DFT results

| compound | symmetry | theory | shortest Pa–Se bond length [Å] | shortest Li–Se bond length [Å] | shortest Sn–Se bond length [Å] |
|---|---|---|---|---|---|
| Li2PaSnSe4 | P2/m | r2SCAN | 2.83 | 2.85 | 2.98 |